First-principles data

When HF* on Cu(111) is calculated with detailed balance with unit sticking on optB88-vdW//rev-vdW-DF2 (remark: the same calculation in rev-vdW-DF2 missed its lab check on binding energies), the log10 of the desorption rate constant in s⁻¹ (200 °C) is 11.7, the log10 of the desorption rate constant in s⁻¹ (300 °C) is 11.9 and the log10 of the desorption rate constant in s⁻¹ (400 °C) is 12.0.
We ran PBEsol on Pt substituting for In (Pt_In) in GaInZnO4 (space group R3m) (ordered structure, +1 charge state) (remark: its small supercell probably lowers the symmetry) and found that its distance from Pt to O (the 6 nearest O) is 2.04 Å and its stretching force constant between Pt and O (the 6 nearest O) is 10.1 eV/Å².
We ran PBEsol on a periodic anatase TiO2/GeO2 (001) heterostructure (1 cation layers alternating with 1, no applied stress, I-4m2 space group) (remark: not checked against measurements) and found that its lowest zone-center optical phonon (12-atom cell, no LO-TO splitting) is 127 cm-1 and its highest zone-center optical phonon (12-atom cell, no LO-TO splitting) is 808 cm-1.
We ran rev-vdW-DF2 on Mo substituting for one Al atom at a depth of 1.1 Å in Al-terminated Al3Ti(110) (remark: this method missed its lab check on pure metals) and found that its substitution energy (Mo taken from solid Mo, Al returned to solid Al) is 0.62 eV and its segregation energy (from the like site 4.0 Å deep, negative if this site is favored) is -0.20 eV.
When the gas-phase dissociative electron attachment e⁻ + ZrCp2Cl → ZrCpCl⁻ + Cp is calculated with ωB97M-V//ωB97X-D3(BJ) (remark: not checked against measurements; a ground state's spin is unsure), the thermochemical threshold energy at 0 K is 3.88 eV.
We ran PBEsol + harmonic transition-state theory on rescaled r²SCAN geometries and vibrations on O interstitial migration in AlTiN2 (space group I41/amd) (at rest O takes a site of N and pushes that atom out, in the slowest direction, along [001]) (remark: not checked against measurements; most of the impurity would be trapped at vacancies, so a measured diffusivity would be lower) and found that its log10 of the diffusivity in m²/s (100 °C) is -40.2, its log10 of the diffusivity in m²/s (400 °C) is -25.4, its log10 of the diffusivity in m²/s (800 °C) is -18.5, its activation energy of diffusion (Arrhenius slope at 400 °C) is 2.46 eV and its log10 of the diffusion prefactor D0 in m²/s (400 °C) is -6.9.
When the gas-phase reaction BMe3 + HF → BMe2F + CH4 is calculated with PBE0-D3(BJ) (remark: not checked against measurements; the barrier from the reactants' complex may be much higher), the activation enthalpy at 298 K (one step, from separated reactants) is 64.2 kJ/mol and the activation entropy at 298 K and 1 bar (one step, from separated reactants) is -154 J/(mol K).
When silicon vacancies in beta-SiC (+2 charge state, excluding phonon scattering by free carriers) is calculated with HSE06 (partly with r²SCAN force constants) + T-matrix and Boltzmann transport (remark: the same calculation in r2SCAN missed its lab check on dopants that give free carriers; the defect's scattering is probably a little low; may not be converged in the phonon mesh; the change in the bonds probably reaches beyond the atoms calculated; rough, as its electronic state depends on the k-points; a lower structure may have been missed; this charge state may not be the stable one), the lattice thermal conductivity at 300 K (1e17 defects/cm³) is 539 W/(m K), the lattice thermal conductivity at 300 K (1e18 defects/cm³) is 518 W/(m K), the lattice thermal conductivity at 300 K (1e19 defects/cm³) is 396 W/(m K) and the lattice thermal conductivity at 300 K (1e20 defects/cm³) is 181 W/(m K).
When an O atom (bonded to C, and to Hf of the surface) of intact adsorbed acetic acid on fluorinated monoclinic HfO2(-111), with 18.3 F per nm² (coverage 0.76 per nm²) is calculated with r²SCAN ΔSCF on r²SCAN+rVV10 geometries (remark: its lab check passed, but had no case like this; the surface is metastable, as it has a lower form; a bond of the surface opens), the core-level O 1s binding energy (from the vacuum level of the adsorbate-free surface, calibrated to one measured line) is 539.36 eV, the core-level O 1s binding-energy shift (relative to the substrate's own line) is 1.53 eV, the initial-state part of the O 1s shift (relative to the substrate's own line) is 0.28 eV and the final-state (screening) part of the O 1s shift (relative to the substrate's own line) is 1.25 eV.
When the reaction Hf* + 4 F* + 3 H2(g) → Hf vacancy + HfH3F(g) + 3 HF(g) at a top Hf atom (originally bonded to 6 F) on HfF4(100) surface (in-plane supercell area: 1.52 nm2) is calculated with r²SCAN+rVV10 (remark: this method missed its lab check on which materials etch), the overall reaction energy per atom removed is 10.64 eV.
We ran r2SCAN on an O atom (neighbours Ga at 1.82 Å (which has 4 O), In at 2.13 Å (5 O), In at 2.15 Å (6 O)) in a-In-Ga-O (cation ratio In:Ga = 1:2) (defect-free quenched configuration #2) (remark: not checked against measurements; a learned potential made the glass) and found that its initial-state O 1s binding-energy shift (relative to its element's mean in the defect-free film) is -0.11 eV.
We ran r2SCAN on an N dangling bond (back-bonded to two Si atoms) with added H near the Si3N4/Si(001) interface (in the silicon, 0.7 Å away from interface 1) (remark: one site in one model; a lower structure may be missing; the same calculation in HSE06 missed its lab check) and found that its binding energy (positive if bound) relative to interstitial H 4.3 Å into the amorphous Si3N4 (Fermi level at the VBM of Si) is 1.31 eV, its binding energy (positive if bound) relative to interstitial H 4.3 Å into the amorphous Si3N4 (Fermi level at mid-gap of Si) is 1.31 eV and its binding energy (positive if bound) relative to interstitial H 4.3 Å into the amorphous Si3N4 (Fermi level at the CBM of Si) is 1.31 eV.
We ran HSE06 on r²SCAN geometries on an In atom (bonded to 6 O; 2.70 Å from the defect) at an O vacancy holding two H (charge +2; as one H on metal and a hydroxyl; the missing O was bonded to 1 In, 1 Ga and 1 Zn; nearest metals Zn at 1.7 Å, Ga at 2.0 Å, In at 2.8 Å, Zn at 3.3 Å and Zn at 3.3 Å) in amorphous In-Ga-Zn oxide (In:Ga:Zn = 5:1:6) (remark: such values missed their lab check, which had only other elements; a learned potential made the glass) and found that its quadrupole coupling C_Q of ¹¹⁵In is -158 MHz.
When SiBr2N(CH3)2 on the Sc/Si-terminated ScSi(010) surface (c < a < b setting) is calculated with optB88-vdW//rev-vdW-DF2 (remark: the same calculation in rev-vdW-DF2 missed its lab check; some starts fell apart, so it may be short-lived), the formation energy (against CH4(g), NH3(g), SiH4(g), HBr(g) and H2(g)) is -2.60 eV.
When SiH3CH3 on the mixed nickel/silicon-terminated NiSi (111) surface is calculated with rev-vdW-DF2, the C-H bond length within the adsorbate is 1.10 Å, the C-Si bond length within the adsorbate is 1.87 Å and the longest Si-H bond length within the adsorbate is 1.54 Å.
When SiCl(CH3)3* on Co(0001) is calculated with optB88-vdW//rev-vdW-DF2 (remark: the same calculation in rev-vdW-DF2 missed its lab check), the adsorption energy (negative if bound) is -0.65 eV and the formation energy (against CH4(g), SiH4(g), HCl(g) and H2(g)) is -1.03 eV.